First-principles data

* ordered In1.5Ga0.5O3 (space group R-3): a search for hops corrected in HSE06 (with a learned potential, which alone relaxed some or all structures) migration barrier for interstitial H in all three directions, by HSE06 1.02 eV
* Mg2VRh4Al (space group Fd-3m): DFT (r2SCAN) computed band gap 0.00 eV
* GeF4 (space group Cmce): DFT (r2SCAN) formation energy -2.53 eV/atom
* KCr24S36 (space group P-3m1): DFT (r2SCAN) volume 20.5 Å³/atom
* ThTe2 (space group Pnma): r2SCAN+rVV10 bulk modulus 69 GPa
* CdMoTeO6 (space group P-42_1m): hybrid DFT (HSE06) computed least direct gap 4.48 eV, computed band gap with spin-orbit coupling 4.36 eV [observed: band gap 3.59 eV (tetragonal)]
* CsAlTh2Ti2O10 (space group P2_1/c): DFT (r2SCAN) density 6.63 g/cm³, energy above competing phases 58 meV/atom, cohesive energy 6.85 eV/atom
* Y8Si5 (space group I4/mcm): DFT (r2SCAN) (remark: the magnetic order is undecided) magnetic moment 0.14 μB/atom
* LiCdScS3 (space group R-3m): r2SCAN+rVV10 formation energy -1.38 eV/atom
* ZrPt5Al (space group Cmmm): DFT (r2SCAN) magnetic moment 0.00 μB/atom
* GdPaZr6O16 (space group P1): DFT (r2SCAN) (remark: the magnetic order is undecided) largest atomic moment 6.82 μB, magnetisation 0.27 T, lead of parallel spins over the best other order 0.0 meV per magnetic atom
* Ga2BAs3 (space group P4_2/mnm), (100) facet: DFT (r2SCAN) ionization potential 5.22 eV
* Mg2IrCu3 (space group P6_3/mmc), (10-10) facet: RPBE adsorption energy of C by RPBE 3.03 eV
* Zn3MoN4 (space group I-42m): hybrid DFT (HSE06) formation energy -0.21 eV/atom
* Gd3NSe3 (space group Pnma): r2SCAN+rVV10 volume 23.5 Å³/atom
* FeCo (space group Fd-3m), (110) surface: DFT (r2SCAN) work function 4.85 eV
* CsSi (space group I4_1/a): r2SCAN+rVV10 magnetic moment 0.00 μB/atom
* ThOs2P2 (space group Pnma), (100) facet: DFT (r2SCAN) surface energy 1.55 J/m2
* ZnIn2GeN4 (space group P-42m): r2SCAN+rVV10 magnetic moment 0.00 μB/atom
* CaCdHfS4 (space group P4_122), (001) facet: DFT (r2SCAN) surface energy 0.58 J/m2
* C40 HfSn2: hybrid DFT (HSE06) density 10.36 g/cm³, energy above competing phases -20 meV/atom
* Al2GeO5 (space group C2/c): HSEsol magnetic moment 0.00 μB/atom
* CaLa4O6 (space group C2/m), (130) facet: DFT (r2SCAN) surface energy 0.64 J/m2
* Sc3HfC2 (space group P-3m1): DFT (r2SCAN) density 5.43 g/cm³, energy above competing phases 26 meV/atom, cohesive energy 6.24 eV/atom, states at Fermi level 0.35 per eV per atom